DFT results

compound; case; functional; remark; result
gaseous In(vinyl); name: vinylindium; ωB97M-V//ωB97X-D3(BJ); not checked against measurements; "vertical ionization energy 7.73 eV; adiabatic ionization energy 7.51 eV; vertical electron affinity 0.11 eV; adiabatic electron affinity 0.21 eV; anion vertical detachment energy 0.21 eV"
gaseous CoF; name: cobalt monofluoride; CCSD(T)//ωB97X-D3(BJ); "not checked against measurements; a ground state's spin is unsure"; "vertical ionization energy 8.64 eV; adiabatic ionization energy 8.56 eV; vertical electron affinity 1.57 eV; adiabatic electron affinity 1.60 eV"
gaseous Me-amd; name: the neutral radical of the N,N'-dimethylacetamidinato ligand; ωB97M-V//ωB97X-D3(BJ); not checked against measurements; "vertical ionization energy 8.99 eV; adiabatic ionization energy (the cation is rearranged) 8.18 eV; vertical electron affinity 1.47 eV; anion vertical detachment energy 1.80 eV"
gaseous n-Si4H10; name: tetrasilane; PBE0-D3(BJ)//ωB97X-D3(BJ); -; "vertical ionization energy 9.57 eV; adiabatic ionization energy 8.64 eV"
gaseous MoO(NH2)2; name: diamidooxomolybdenum; B2GP-PLYP-D3(BJ)//ωB97X-D3(BJ); "not checked against measurements; a ground state's spin is unsure"; "vertical ionization energy 6.90 eV; adiabatic ionization energy 6.90 eV; vertical electron affinity 0.02 eV; adiabatic electron affinity 0.87 eV"
gaseous GaMe2(CH2SiMe3); name: dimethyl(trimethylsilylmethyl)gallium; ωB97M-V//ωB97X-D3(BJ); -; vertical ionization energy 9.03 eV
gaseous MoCl6; name: molybdenum hexachloride; r2SCAN-D4//ωB97X-D3(BJ); not checked against measurements; "vertical ionization energy 10.49 eV; adiabatic ionization energy (the cation is rearranged) 9.54 eV; vertical electron affinity 4.10 eV; adiabatic electron affinity 4.42 eV; anion vertical detachment energy 4.36 eV"
gaseous CHClI2; name: chlorodiiodomethane; PBE0-D3(BJ)//ωB97X-D3(BJ); -; vertical ionization energy 9.13 eV
gaseous NHiPr; name: isopropylaminyl radical; B2GP-PLYP-D3(BJ)//ωB97X-D3(BJ); not checked against measurements; "vertical ionization energy 10.04 eV; adiabatic ionization energy (the cation is rearranged) 4.80 eV; vertical electron affinity 0.54 eV; anion vertical detachment energy 0.75 eV"
gaseous Mo(acac)2; name: bis(acetylacetonato)molybdenum; PBE0-D3(BJ)//ωB97X-D3(BJ); not checked against measurements; "vertical ionization energy 6.47 eV; adiabatic ionization energy 5.86 eV; vertical electron affinity 0.49 eV"
gaseous Ca(allyl); name: (allyl)calcium; ωB97M-V//ωB97X-D3(BJ); not checked against measurements; "vertical ionization energy 5.21 eV; adiabatic ionization energy 5.15 eV; vertical electron affinity 0.74 eV; adiabatic electron affinity 0.84 eV; anion vertical detachment energy 0.86 eV"
gaseous GeO; name: germanium monoxide; r2SCAN-D4//ωB97X-D3(BJ); this method's mean absolute error is over its lab check's limit; vertical ionization energy 11.06 eV